According to PBEsol + transition-state theory with r²SCAN vibrations, the Mo adatom on Mo/Si-terminated C11b MoSi2(110) (ideal cut) (remark: the same calculation in r2SCAN missed its lab check on pure metals' adatoms; its lowest form is Mo on Si's site plus Si adatom; this ideal face wouldn't be stable in equilibrium; may not be converged with the cell's size) has a log10 of the surface diffusion coefficient for mass transport times layer thickness, δD_s in cm³/s, at 100 °C across [-110] for the stoichiometric crystal of -60.5, a log10 of the surface diffusion coefficient for mass transport times layer thickness, δD_s in cm³/s, at 300 °C across [-110] for the stoichiometric crystal of -42.8 and a log10 of the surface diffusion coefficient for mass transport times layer thickness, δD_s in cm³/s, at 400 °C across [-110] for the stoichiometric crystal of -37.9.